Computed values

According to r2SCAN+rVV10, a Ga atom (bonded to 3 C, and to O of the surface) of intact adsorbed GaMe3 on α-quartz SiO2(10-10) (vicinal silanol density 7.6 nm⁻²) (adsorbed at an areal density of 0.76/nm²) has a shortest Ga–C bond length of 1.97 Å, a longest Ga–C bond length of 1.98 Å, a Ga–O(surf) bond length of 2.18 Å and a height h above the top non-H atom of the adsorbate-free slab of 2.1 Å.

According to harmonic transition-state theory on r2SCAN+rVV10//rev-vdW-DF2, the elementary step CH3CHCH2* → CH3CHCH* + H* on D0₂₃-type ZrAl3(110) with Al termination (remark: the same calculation in rev-vdW-DF2 missed its lab check on barriers) has a log10 kf(200 °C) in s⁻¹ of 1.3, a log10 kf(300 °C) in s⁻¹ of 3.4, a log10 kf(400 °C) in s⁻¹ of 4.8, a log10 of the backward rate constant in site⁻¹ s⁻¹ at 300 °C and unit coverages of 2.0 and a common logarithm of the reaction probability per molecule striking the surface from the gas at 300 °C of -5.9.

According to PW6B95-D3(BJ)//ωB97X-D3(BJ), the gas-phase protolysis Sc(acac)3 + HCl → Sc(acac)2Cl + Hacac (Hacac: acetylacetone (enol), acac: acetylacetonate) (remark: the same calculation in ωB97M-V missed its lab check on activation energies; the saddle lies below the separated products) has an enthalpy of activation at 298 K (singlet pathway, from separated reactants) of 1.0 kJ mol⁻¹.

At the r2SCAN+rVV10 level, the etch step (*Ge)SiH2(OH) + HCl(g) → *GeH + SiH2Cl(OH)(g) (HCl breaking the last Si-Ge back bond) on H-covered Ge(111) with one adatom bound to each topmost Ge (simulation box with 1.25 nm² in-plane area) (remark: not checked against measurements) shows an E_ads of the reactant (negative if bound) of -0.31 eV, a reaction energy ΔEr (free reactants → free products) of -0.66 eV, a reaction energy before product desorption (relative to isolated reactants) of -0.87 eV and a desorption energy E_des of the volatile product of 0.21 eV.

According to HSE06 ΔSCF on r2SCAN+rVV10 geometries, a surface In atom (bonded to 4 O, and to 2 F of the adsorbate; 1.1 Å below the adsorbate-free surface's top heavy atom; one of 2 alike) beside reacted MoF6 (split into F5MoO (with O from the slab, on In) and F (on In)) on bixbyite-phase In2O3 (111) surface after fluorination (3.4 × 10¹⁴ bridging F atoms/cm²) (adsorbed at an areal density of 0.56/nm²) (remark: its lab check passed, but had no case like this; its calibration, in a metal, may not carry over; other products may be lower) has an In 3d5/2 binding energy (referenced to the vacuum level of the adsorbate-free surface, calibrated to one measured line) of 450.27 eV.

According to r2SCAN ΔSCF, the fluorine–barium complex (F_O–Ba_Hf) in monoclinic hafnium dioxide (charge -3, on the O site with 3 Hf at 2.04 to 2.14 Å, atom: F with 2 Hf at 2.04 to 2.28 Å, 3 O at 2.26 to 2.58 Å and 1 Ba at 2.51 Å, part of the defect) (remark: such values missed their lab check, which had only other elements) has a F 1s binding energy minus that of fluorine substituting for oxygen in charge state +1 of -1.93 eV, a F 1s initial-state CLS vs. F_O (q = +1) of -1.64 eV and a core-hole screening contribution to the F 1s binding-energy shift with respect to substitutional F_O with charge +1 of -0.29 eV.

According to RPBE, Ga on Fe's site in bcc Fe (Im-3m) (remark: this method missed its lab check) has a formation energy change ΔE_form for a -1.5% hydrostatic change in cell volume of 81 meV, a formation energy change ΔE_form for a +1.5% hydrostatic change in cell volume of -83 meV, a change in defect formation energy at -2% biaxial strain in the (110) plane of 129 meV, a change in defect formation energy at +2% biaxial strain in the (110) plane of -115 meV, a ΔEf at -1% strain under uniaxial stress along [100] of 15 meV and a ΔEf at +1% strain under uniaxial stress along [100] of -18 meV.

According to ωB97X-D3(BJ), the gas-phase ligand exchange Ti(CH3)Cl3 + Al(N(CH3)2)3 → Ti(N(CH3)2)Cl3 + Al(N(CH3)2)2(CH3) has an entropy change of the reaction at 298 K and 1 bar of 24.7 J/(mol K) and a zero-point energy correction to the reaction enthalpy of 1.5 kJ mol⁻¹.

According to LAK ΔSCF on r2SCAN geometries, the nearest metal to an H on metal at an O vacancy holding two H (charge 0) in amorphous InGaO_x (In/Ga = 3/1) (remark: not checked against measurements; a learned potential made the glass) has a mean shift in In 3d core-electron binding energy (ΔCEBE) across 7 sites where the atom is indium, measured from that element's average in the defect-free film of -0.11 eV, a minimum In 3d core-level binding-energy shift over 7 In sites (relative to the In mean in the defect-free film) of -0.39 eV, an In 3d binding energy minus its mean over In atoms in the defect-free film, highest of 7 sites where the atom in question is In of 0.20 eV and a 1-standard-deviation spread of the In 3d XPS chemical shift over the 7 sites at which that atom is indium of 0.25 eV.

At the HSE06 at r2SCAN's lattice level, Al on La's site next to Zr on La's site in hexagonal La2O3 (P-3m1) (charge -1, C1 symmetry, local vibrational mode: the highest of 4 found about its light atoms, mainly a stretch of O-Al) (remark: its lab check passed, but had no case like this) shows an ω_harm of 729 cm^-1.

At the rev-vdW-DF2 level, cyclo[C(CHCH3)CH(O)CHCHCH] adsorbed on Rh(100) shows a shortest adsorbate-to-substrate C–Rh bond distance of 2.12 Å, a shortest adsorbate-to-substrate O–Rh bond distance of 1.96 Å, a longest C–C bond in the adsorbed species of 1.55 Å and an intramolecular C–O bond length of the adsorbed species of 1.39 Å.

According to r2SCAN+rVV10, a 4-atom Mg cluster on bare C54-TiSi2(001) (lowest-energy structure found, unreacted with the surface) (remark: this method missed its lab check; rests on an intact structure that is metastable against reacting with the surface; the thin slab distorts; the surface is metastable, as it has a lower form) has a −E_form per atom of the adsorbed cluster, relative to isolated adatoms (positive = stable) of 0.44 eV, a detachment energy of one atom to an isolated adatom of 0.58 eV, an energy per atom relative to the bulk metal of 0.13 eV, a mean adsorption energy per atom relative to free atoms (positive = exothermic) of 1.68 eV and an E_2 + E_2 − EN (adsorbed clusters, N the total number of atoms) of 0.90 eV.

At the PBE0-D4//rev-vdW-DF2 level, the sublimation 1/2 Ca2(C9H21N2O)2(hmds)2(s) → CaC15H39N3OSi2(g) (C9H21N2O has SMILES CCC([O-])(CN(C)C)CN(C)C) (molecular crystal, space group Pbca, 4 formula units per primitive cell, hypothetical packing copied from the Sr analogue) (remark: the same calculation in rev-vdW-DF2 missed its lab check on differences between like compounds) shows a magnitude of the static lattice energy (vibrations neglected) of 200.1 kJ mol⁻¹ and an enthalpy of sublimation at 298 K, estimated as the static sublimation energy minus 2RT of 195.2 kJ mol⁻¹.

At the r2SCAN molecular dynamics level, the recoil ejection of OH from the surface of hydroxylated anatase TiO2(001), with 4.7 terminal OH per nm² (whole OH group kicked along the outward surface normal, 1 O–Ti bond to the surface, group's O atom 0.75 Å below the topmost atom, 1.28 nm² cell, 0 K) (remark: not checked against measurements) shows an estimated final outward KE of escaped OH following a recoil of 5.724 eV of 0.13 eV and an estimated final outward KE of escaped OH following a recoil of 7.563 eV of 2.14 eV.

At the r2SCAN molecular dynamics level, the recoil ejection of As from the surface of pristine InAs(110) (single trajectory, topmost As bonded to 3 In atoms of the slab and given 6.863 eV of kinetic energy along the outward normal, 1.57 nm² supercell, T = 0 K) shows a net potential-energy increase ΔEp after 142.08 fs of 5.04 eV and a net potential-energy increase ΔEp after 178.83 fs of 5.36 eV.

At the LC-ωPBE-D3(BJ)/SMD//B3LYP-D4 level, the aqueous cleavage of the Si-O bond of Si(OH)3-OSi(CH3)3 (a cluster model of a silylated oxide or low-k film) by HF with H3O⁺ (3 further explicit waters, etchant at 1 mol/L, its parts already together, an alternative to the lowest path found, associative path) (remark: this method missed its lab check) shows a ΔG‡ at 25 °C (maximum rise in G from the reactants or any prior minimum) of 77.0 kJ mol⁻¹.